rhombohedral Mg2CoZn3 in #166 (+1.2% [11-20]/[1-100] shear strain) was studied in r²SCAN, where its electronic DOS in a window of about ±0.2 eV centered on the Fermi energy equals 0.481 states/eV per atom, its total energy per atom referenced to zero strain equals 0.389 meV atom⁻¹ and its shear stress equals 0.694 GPa.
Within rSCAN, cubic W3Pt in #223 ((001) biaxial strain, ε = +2%) is found to have an electronic DOS in a window of about ±0.2 eV centered on the Fermi energy of 0.907 states/eV per atom.
rhombohedral Ga in #166 was studied in GGA-PBEsol, where its electronic DOS in a window of about ±0.2 eV centered on the Fermi energy equals 0.423 states/eV per atom, its single-crystal elastic constant C11 equals 61.54 GPa, its single-crystal elastic constant C12 equals 60.54 GPa, its single-crystal elastic constant C13 equals 53.54 GPa, its single-crystal elastic constant C33 equals 73.11 GPa and its single-crystal elastic constant C44 equals -0.18 GPa.
Within vdW-DF-cx, tetragonal MgWCo4Ga2 in #123 is found to have an electronic DOS in a window of about ±0.2 eV centered on the Fermi energy of 0.540 states/eV per atom, a near-E_F spin polarization of 61.53 % and a largest local spin magnetic moment μ_spin of 0.573 Bohr magnetons.
monoclinic Ti2WAl2 in #12 ((001) biaxial strain, ε = -1.2%) was studied in r²SCAN, where its electronic DOS in a window of about ±0.2 eV centered on the Fermi energy equals 0.621 states/eV per atom, its total energy per atom referenced to zero strain equals 4.401 meV atom⁻¹ and its mean in-plane stress (negative in compression) equals -3.874 GPa.
Within optB86b-vdW, orthorhombic CuAuSn8 in #21 (remark: doubtful) is found to have an electronic DOS in a window of about ±0.2 eV centered on the Fermi energy of 0.455 states/eV per atom.
Ge2CdBi2 in I4/mmm (on the lattice of Sn2CdBi2) was studied in GGA-PBEsol, where its electronic DOS in a window of about ±0.2 eV centered on the Fermi energy equals 0.549 states/eV per atom.
tetragonal NbRu2Cu in #123 (fixed NbRu2Pt cell) was studied in GGA-PBEsol, where its electronic DOS in a window of about ±0.2 eV centered on the Fermi energy equals 1.055 states/eV per atom and its Fermi velocity averaged over the Fermi surface equals 3.157 10⁵ m/s.
Within r²SCAN, tetragonal RuRh2In3 in #123 is found to have an electronic DOS in a window of about ±0.2 eV centered on the Fermi energy of 0.327 states/eV per atom.
Within r²SCAN, orthorhombic Mn4Pt2ZnCu in #21 is found to have an electronic DOS in a window of about ±0.2 eV centered on the Fermi energy of 0.318 states/eV per atom and a largest local spin magnetic moment μ_spin of 4.005 Bohr magnetons.
antiperovskite Sc3InN in #221 (at p = 6 GPa) was studied in r²SCAN, where its electronic DOS in a window of about ±0.2 eV centered on the Fermi energy equals 0.450 states/eV per atom.
Within WC, tetragonal Mo2CrPtN in #123 is found to have an electronic DOS in a window of about ±0.2 eV centered on the Fermi energy of 0.953 states/eV per atom, a near-E_F spin polarization of -2.88 % and a largest local spin magnetic moment μ_spin of 0.671 Bohr magnetons.
Within HSE03, monoclinic Co2Pt2Ni3 in #12 (under uniaxial strain of +2.4% in the [010] direction, other dimensions fixed) is found to have an electronic DOS in a window of about ±0.2 eV centered on the Fermi energy of 0.353 states/eV per atom, a near-E_F spin polarization of -37.88 %, a largest local spin magnetic moment μ_spin of 2.330 Bohr magnetons, a total energy per atom referenced to zero strain of 8.635 meV atom⁻¹ and an axial stress under uniaxial loading (tensile positive) of 0.837 GPa.
Within r²SCAN, Ti3Si in Cmcm is found to have an electronic DOS in a window of about ±0.2 eV centered on the Fermi energy of 0.647 states/eV per atom.
Within DFT-LDA, hexagonal ordered Zr1.5Ti1.5Ga in #187 (remark: doubtful: the average over energy may be far from the value at the Fermi level itself, and can even change the other way) is found to have an electronic DOS in a window of about ±0.2 eV centered on the Fermi energy of 0.961 states/eV per atom.
hexagonal PrPtPdGa in #186 was studied in GGA-PBEsol, where its electronic DOS in a window of about ±0.2 eV centered on the Fermi energy equals 2.135 states/eV per atom, its near-E_F spin polarization equals 78.68 % and its largest local spin magnetic moment μ_spin equals 1.884 Bohr magnetons.